First-principles data

compound; space group; measured; method; formation energy [eV/atom]
Nb2Cr3Si; R-3m, No. 166; -; r²SCAN; -0.2
Rb2PbMnI6; R-3, No. 148; -; r2SCAN+U+rVV10; -1.1
Fr2VSeS2; C2/m, No. 12; -; r2SCAN+rVV10; -1.3
Eu7H12Cl2; P-6; -; r²SCAN; -1.0
Cs4KPb3F12; Im-3m; -; r²SCAN; -2.7
K2Sr3I8; C2/m, No. 12; -; r2SCAN+rVV10; -1.8
CsAgRu2O8; R-3, No. 148; -; r²SCAN; -0.9
Cs2NiF5; P4/mmm, No. 123; -; r2SCAN+U; -2.6
Ti5Cu; P-62m, No. 189; -; r²SCAN; 0.1
ZnTcF6; R-3, No. 148; -; r²SCAN; -2.5
CuZn2; C2/m, No. 12; CuZn2 (phase not stated): formation enthalpy -10.4 kcal/mol (298 K); r²SCAN; -0.1
Gd2Pt4ZnSi3; P-4m2, No. 115; -; r²SCAN; -1.1
HfNiPdZn; F-43m, No. 216; -; r²SCAN; -0.5
PbPdIO6; C2, No. 5; -; r²SCAN; -0.6
TlMgRuF6; Cm, No. 8; -; r²SCAN; -2.5
Ba2ScPd7P3; I-4m2, No. 119; -; r²SCAN; -0.9
VPdPt2; P4/mmm, No. 123; -; r²SCAN; -0.5
K2UTiS6; Cm, No. 8; -; r²SCAN; -1.4
ThPaNi2As2; P-3m1, No. 164; -; r²SCAN; -1.0
Ba2Pt3CuSn4; P-4m2; -; r²SCAN; -0.7
RaBi6O4(PO4)4; P-1, No. 2; -; r²SCAN; -2.1
LaScGa2; Fm-3m, No. 225; -; r²SCAN; -0.6
SrCu2GaSe4; I-42m, No. 121; -; r²SCAN; -0.9
Y4Pt5Cu; C2/m, No. 12; -; r²SCAN; -1.2